Computed values

| Compound | Space group | System | Functional | Density of states N(E) averaged over approximately E_F ± 0.4 eV [states/eV per atom] |
|---|---|---|---|---|
| CV₂ | #164 | Cd_{V}, 1 in 18 | HSE | 0.313 |